Computed values

When Mg7Si8O22(O2) (C2/m, no. 12) is calculated with r²SCAN shifted to the HSE06 gap, the refractive index extrapolated to infinite wavelength is 1.56, the ε∞ is 2.42, the refractive index at 589 nm is 1.57, the double refraction at long wavelengths is 0.022, the birefringence (λ = 589 nm) is 0.023 and the Vd is 86.
When C7H18N2 (Cmc2_1, no. 36) is calculated with r²SCAN+rVV10 shifted to the HSE06 gap, the refractive index extrapolated to infinite wavelength is 1.60, the ε∞ is 2.54, the refractive index at 589 nm is 1.61, the double refraction at long wavelengths is 0.012, the birefringence (λ = 589 nm) is 0.013 and the Vd is 65.
When AgZnBr3 (C2/m) is calculated with r²SCAN+rVV10 shifted to the HSE06 gap, the refractive index extrapolated to infinite wavelength is 1.96, the ε∞ is 3.86, the refractive index at 589 nm is 2.02, the double refraction at long wavelengths is 0.067, the birefringence (λ = 589 nm) is 0.075 and the Vd is 25.
When orthorhombic strontium orthosilicate is calculated with r²SCAN shifted to the HSE06 gap, the refractive index extrapolated to infinite wavelength is 1.73, the ε∞ is 3.01, the refractive index at 589 nm is 1.75, the double refraction at long wavelengths is 0.032, the birefringence (λ = 589 nm) is 0.033 and the Vd is 59. Experimentally, it has a refractive index of 1.732 (orthorhombic, at 589 nm, middle principal value).
We ran r²SCAN shifted to the HSE06 gap on Na2Rh2SnO6 (C2/m, no. 12) and found that its refractive index extrapolated to infinite wavelength is 2.10, its ε∞ is 4.39, its refractive index at 589 nm is 2.16, its double refraction at long wavelengths is 0.284, its birefringence (λ = 589 nm) is 0.323 and its Vd is 22.
When Ruddlesden-Popper Ba4Zr3S10 (I4/mmm, no. 139) is calculated with r²SCAN+rVV10 shifted to the HSE06 gap, the refractive index extrapolated to infinite wavelength is 2.68, the ε∞ is 7.21, the refractive index at 589 nm is 3.19, the double refraction at long wavelengths is 0.009, the birefringence (λ = 589 nm) is 0.062 and the optical absorption edge at 1 μm⁻¹ (direct transitions only) is 1.95 eV.
When Ra2CmF8 (C2/m, no. 12) is calculated with r²SCAN shifted to the HSE06 gap, the refractive index extrapolated to infinite wavelength is 1.68, the ε∞ is 2.84, the refractive index at 589 nm is 1.79, the double refraction at long wavelengths is 0.056, the birefringence (λ = 589 nm) is 0.084 and the optical absorption edge at 1 μm⁻¹ (direct transitions only) is 2.20 eV.
When C7H9BO3 (P2_1/c, no. 14) is calculated with r²SCAN+rVV10 shifted to the HSE06 gap, the refractive index extrapolated to infinite wavelength is 1.75, the ε∞ is 3.08, the refractive index at 589 nm is 1.80, the double refraction at long wavelengths is 0.306, the birefringence (λ = 589 nm) is 0.350 and the Vd is 23.
When Hg2BrCl (I4mm, no. 107) is calculated with r²SCAN+rVV10 shifted to the HSE06 gap, the refractive index extrapolated to infinite wavelength is 2.31, the ε∞ is 5.35, the refractive index at 589 nm is 2.46, the double refraction at long wavelengths is 0.578, the birefringence (λ = 589 nm) is 0.730 and the Vd is 12.
When Na2SnS2F2 (C2/m, no. 12) is calculated with r²SCAN shifted to the HSE06 gap, the refractive index extrapolated to infinite wavelength is 1.94, the ε∞ is 3.78, the refractive index at 589 nm is 2.01, the double refraction at long wavelengths is 0.344, the birefringence (λ = 589 nm) is 0.395 and the Vd is 20.
When AuCrSnS3 (Cmcm, no. 63) is calculated with r²SCAN shifted to the HSE06 gap, the refractive index extrapolated to infinite wavelength is 3.57, the ε∞ is 12.8, the refractive index at 589 nm is 3.99, the double refraction at long wavelengths is 0.127, the birefringence (λ = 589 nm) is 1.031 and the optical absorption edge at 1 μm⁻¹ (direct transitions only) is 1.45 eV.
We ran r²SCAN shifted to the HSE06 gap on K2ZnP4O12 (Cc, no. 9) and found that its refractive index extrapolated to infinite wavelength is 1.56, its ε∞ is 2.45, its refractive index at 589 nm is 1.57, its double refraction at long wavelengths is 0.014, its birefringence (λ = 589 nm) is 0.015 and its Vd is 82.
When cotunnite-type barium hydride is calculated with r²SCAN shifted to the HSE06 gap, the refractive index extrapolated to infinite wavelength is 1.93, the ε∞ is 3.73, the refractive index at 589 nm is 2.00, the double refraction at long wavelengths is 0.030, the birefringence (λ = 589 nm) is 0.041 and the Vd is 19.
We ran r²SCAN+rVV10 shifted to the HSE06 gap on K2Li2NpTe4 (C2/m, no. 12) and found that its refractive index extrapolated to infinite wavelength is 2.52, its ε∞ is 6.35, its refractive index at 589 nm is 2.56, its double refraction at long wavelengths is 0.135, its birefringence (λ = 589 nm) is 0.410 and its optical absorption edge at 1 μm⁻¹ (direct transitions only) is 1.61 eV.
We ran r²SCAN shifted to the HSE06 gap on Ca2La2CuTi3O12 (P4/mmm, no. 123) and found that its refractive index extrapolated to infinite wavelength is 2.17, its ε∞ is 4.69, its refractive index at 589 nm is 2.26, its double refraction at long wavelengths is 0.081, its birefringence (λ = 589 nm) is 0.150 and its optical absorption edge at 1 μm⁻¹ (direct transitions only) is 2.96 eV.
When hafnium disulfide (R-3m, no. 166) is calculated with r²SCAN+rVV10 shifted to the HSE06 gap, the refractive index extrapolated to infinite wavelength is 2.70, the ε∞ is 7.31, the refractive index at 589 nm is 2.99, the double refraction at long wavelengths is 0.383, the birefringence (λ = 589 nm) is 0.531 and the optical absorption edge at 1 μm⁻¹ (direct transitions only) is 2.97 eV. In experiments on HfS2 (CdI2 type, P-3m1), the electronic permittivity is 5.3 (in the basal plane, 298 K, infrared reflectance). In experiments on HfS2 (P-3m1), the refractive index is 2.49.